Q: What does DFT (r2SCAN) give for CaPt4Al6 intermetallic (space group P-6m2)?
A: The length of lattice vector a is 7.283 Å and the cell parameter along the c axis is 4.006 Å.

Task: estimate the GAM result for neutral interstitial oxygen in Sc3Ga intermetallic (space group Pm-3m) (32 atoms per supercell).
Answer: electronic DOS in a window of about ±0.4 eV centered on the Fermi energy 1.211 states/eV per atom

Q: What does PET-MAD-S 1.6 (machine-learned potential) give for Pd6Cu6InSn2 intermetallic (space group C2/m)?
A: The average volume per atom is 14.8 Å^3/atom.

Task: estimate the DFT-PBEsol result for the (100) surface plane of Lu2Cu2In intermetallic (space group P4/mbm) (3.6 Å thin film).
Answer: calculated energy gap 0.00 eV

Q: What does PBEsol+D3(BJ) give for the (001) surface plane of CsAgSe4 (cesium silver selenide) (space group P212121) (13.9 Å thin film)?
A: The electron affinity (EA) is 2.58 eV.

Q: What does DFT (r2SCAN) give for Cs substituting for Rb in RbKCuAs (space group P21/m) (1 in 8)?
A: The length of lattice vector a is 6.106 Å, the b is 5.955 Å, the cell parameter along the c axis is 6.829 Å, the average distance from the dopant site to its 14 nearest neighbors is 3.715 Å and the relative change in volume per atom is 0.776 %.

Task: estimate the DFT (r2SCAN) result for neutral interstitial argon in Sr2Ir2GaSi (strontium iridium gallium silicide) (space group P4mm) (24 atoms per supercell).
Answer: electronic DOS in a window of about ±0.4 eV centered on the Fermi energy 0.435 states/eV per atom

Task: estimate the DFT (r2SCAN) result for the (100) surface of B5N4P (space group I-4) (6.0 Å film).
Answer: E_surf 2.80 J m-2

Task: estimate the DFT (r2SCAN) result for the (100) surface plane of BeHgZnS3 (beryllium mercury zinc sulfide) (space group Imm2) (3.7 Å thin film).
Answer: electron affinity (EA) 3.41 eV

Q: What does hybrid DFT (HSE06) give for a neutral O vacancy (4-fold site) in Ac2O3 (space group P-3m1) (30-atom cell)?
A: The calculated largest energy gap near the Fermi level is 3.287 eV and the calculated electronic gap between occupied and empty levels is 1.236 eV.

Q: What does DFT (r2SCAN) give for Y4Ag2ZnAl intermetallic (space group R-3m)?
A: The electronic DOS in a window of about ±0.2 eV centered on the Fermi energy is 0.686 states/eV per atom.

Q: What does r²SCAN+D3(BJ)-ATM give for a neutral strontium monovacancy in SrAgO2 (strontium silver oxide) (space group P4/mmm) (32-atom cell, chemical potentials of the pure elements)?
A: The defect formation energy is 7.61 eV.